First-principles data

| Crystal | Symmetry | System | Functional | Remark | Result |
|---|---|---|---|---|---|
| α-tungsten diphosphide | - | W-site Bi, 1 in 12 | HSE06 | - | substitution energy 5.90 eV |
| Ba$_2$TaS$_2$Se$_2$ | I4/mmm, tetragonal | - | HSEsol | - | calculated band gap 0.00 eV |
| HfNb2B4 | Immm | neutral B vacancy (3-fold site), 35-atom cell, from the pure elements | r²SCAN+D3(BJ)-ATM | - | formation energy 2.84 eV |
| Ge$_2$ZrF$_8$ | C2/m, monoclinic | 2D form, 1 layer | rVV10 | doubtful | mean electron effective mass 1.91 electron masses |